H_i near the a-Al2O3/a-InGa3Zn2O8 interface (depth of 4.0 Å in amorphous InGa3Zn2O8 from interface 1, 1 O neighbor(s) in charge state +1, 1 Ga and 1 Zn neighbor(s) in charge state -1) was studied in TASK (remark: one site in one model; a metastable level in HSE06; the glass itself may hold the carrier; includes a wider rearrangement of the stack; the same calculation in HSE06 missed its lab check), where its transition level above valence band of amorphous InGa3Zn2O8 (0/-1) equals 0.02 eV. an adlayer of CO on Sc/Si-terminated ScSi(010) (axes c < a < b) (1.16 nm² cell) was studied in harmonic free energies on r2SCAN+rVV10//rev-vdW-DF2 (remark: not checked against measurements; rough, and ignores reactions), where its equilibrium coverage (200 °C, under 10 Pa of CO) equals 3.4 per nm², its equilibrium coverage (300 °C, under 10 Pa of CO) equals 3.4 per nm² and its equilibrium coverage (400 °C, under 10 Pa of CO) equals 3.4 per nm². Mo/Si-terminated A15 Mo3Si(100) roughened by 0.5 monolayer of its own atoms on random lattice sites (mean value from 2 model surfaces, 95 Å² per periodic surface cell) was studied in LAK + Boltzmann transport (remark: the same calculation in r2SCAN missed its lab check on pure metals), where its diffuseness 1 - p of electron scattering (share of drift momentum lost, 0 if specular) equals 0.823, its added resistivity times thickness per surface of a thick film (averaged over current directions) equals 16.57 μΩ cm nm, its added resistivity times thickness per surface of a thick film (current along the less resistive of two perpendicular surface axes) equals 16.01 μΩ cm nm and its added resistivity times thickness per surface of a thick film (current along the more resistive of two perpendicular surface axes) equals 17.14 μΩ cm nm. Within ωB97M-V/C-PCM//B3LYP-D4, the H3O⁺-assisted cleavage of the Si–N bond of Si(NHSiH3)(OH)2-NHSiH3 (a Si3N4 model cluster) by HF in water (explicit solvation by 3 extra waters, 1 molar etchant in preassociated form, associative channel) (remark: this method missed its lab check; no saddle was found, so a constrained structure stands in for it) is found to have a Gibbs energy of the third transition state relative to the separated reactants (Si-N breaks, 25 °C) of -19.4 kJ/mol. Within r2SCAN on HSE06 geometries, the O–Cl complex (O_{i}–Cl_{C}) in 4H-SiC (4H polytype, charge 0, spin 1/2, on the quasi-cubic site of C, about Cs symmetry, nucleus: Si with 4 C at 1.87 to 1.89 Å, 4.83 Å from the atom with the most spin, mean of 2 alike) (remark: the isotropic part lacks core polarization) is found to have an isotropic ²⁹Si hyperfine coupling a of -29.1 MHz and an axial ²⁹Si hyperfine coupling b (A∥ = a + 2b) of -1.54 MHz. An O atom (bonded to C and Si, and to Si of the surface) of intact adsorbed SiMe3(OEt) on SiO2 (amorphous, dried, strained and exposed Si, free OH: 1.4/nm²) (surface coverage 0.69 nm⁻²) was studied in r2SCAN ΔSCF on r2SCAN+rVV10 geometries (remark: its lab check passed, but had no case like this; one small patch, and a learned potential made the glass; the surface is metastable, as it has a lower form), where its core-level O 1s binding energy (from the vacuum level of the adsorbate-free surface, calibrated to one measured line) equals 539.59 eV, its core-level O 1s binding-energy shift (relative to the substrate's own line) equals 1.42 eV, its initial-state part of the O 1s shift (relative to the substrate's own line) equals 1.79 eV and its final-state (screening) part of the O 1s shift (relative to the substrate's own line) equals -0.37 eV. Within ωB97X-D3(BJ), an intermediate of the gas-phase oxidative addition IrCp(CO) + SiH2Cl2 → IrH(SiHCl2)Cp(CO) (triplet, with both the old and the new bonds, off the path) is found to have an entropy at 298 K and 1 bar relative to the separated reactants of -166.9 J/(mol K), a Ir-Cl distance (additional bond between the two reactants) of 3.05 Å, a Ir-Cl Mayer bond order (additional bond between the two reactants) of 0.16, a total Hirshfeld charge on the first reactant's atoms of 0.21 e and a net spin population on the first reactant's atoms of 1.47. the hcp-Ru(0001)/fcc-Rh(111) heterointerface (the lowest in energy of 3 small samples, listed from the bottom up, strained by up to 0.3%, close-packed rows parallel, with about 25% of the atoms exchanged at random between the two interfacial planes) was studied in r²SCAN (remark: this method missed its lab check; the mixing is imposed, and needn't be stable; it has moments that may be an artifact), where its work of adhesion (between the lower Ru and the upper Rh, including the energy of unmixing) equals 5.09 J/m².